Simulation summary

Within r2SCAN, UCoSb2 (001) (space group P4/nmm, No. 129) is found to have an adsorption energy of H from the exchange-correlation functional chosen for this run of -0.08 eV.